DFT results

crystal; case; functional; remark; result
the gas-phase reaction Ga(NCO)3 → Ga(NCO)2 + NCO; -; ωB97M(2)//PBE0-D3(BJ); not checked against measurements; bond dissociation enthalpy at 298 K 416.6 kJ/mol
amorphous In-Zn oxide (In:Zn = 2:1); Zn atom (bonded to 5 O at 1.98 to 2.17 Å), defect-free, quenched sample 1; HSE06 on r2SCAN geometries; "such values missed their lab check; a learned potential made the glass"; quadrupole coupling C_Q of ⁶⁷Zn 26.0 MHz
AlCl3 adsorbed on bare Ru(10-10); coverage 1.09 per nm², intact; vdW-DF2; "the same calculation in r2SCAN+rVV10 missed its lab check; counts from the monomer, though the vapour can be largely dimers"; adsorption energy (negative if bound) -2.05 eV
H₂* → 2 H* on O-precovered Rh(111) (7.9 O/nm²); periodic surface cell of 1.01 square nanometres; RPBE//rev-vdW-DF2; "the layer rearranges into a higher form than its reference, and a lower one may exist; the search may have missed a lower arrangement of the layer; getting through the layer probably has a higher barrier; it binds differently on the clean surface"; energy of the transition state less that on the clean surface, both relative to the gas 0.67 eV
AlH2Cp adsorbed on Al-terminated γ-TiAl(110); -; optB88-vdW//rev-vdW-DF2; "the same calculation in rev-vdW-DF2 missed its lab check; a bond is so stretched that an adsorbate may be little more than its pieces; some starts fell apart, so it may be short-lived"; "formation energy (against AlH2Cp(g)) -2.19 eV; formation energy (against Al(s), CH4(g) and H2(g)) 4.22 eV"
second transition state in the aqueous oxidation of the Si-Si bond of Si(OH)3-SiH3 (a cluster model of silicon) by H2O2; "no further explicit waters, etchant at 1 mol/L, multistep oxidation; at this point: Si-O forms, Si-Si breaks, O-O breaks and H transfer"; B3LYP-D4/C-PCM; -; "Si-Si distance (bond to the leaving group) 2.462 Å; magnitude of the imaginary frequency 470 cm-1"
the reaction WOF4(g) + 4 SiH3CH3(g) → WSi2(s) + 2 SiF2(g) + CO(g) + 15/2 H2(g) + 3 CH3(g); -; RPBE//rev-vdW-DF2; this method missed its lab check, putting depositions too far uphill; "electronic reaction energy 7.92 eV; reaction free energy with each gas at 1 bar (200 °C) 1.87 eV; reaction free energy with each gas at 1 bar (300 °C) 0.80 eV; reaction free energy with each gas at 1 bar (400 °C) -0.28 eV"
bare monoclinic HfO2(-111); reaction HfCp(NMe2)3 → Hf(C5H5)(NMe2)2* + NMe2* (dissociative adsorption), 1.31 nm² cell; r2SCAN+rVV10; -; zero-point correction to the reaction energy (from the separated reactants to the product) 0.00 eV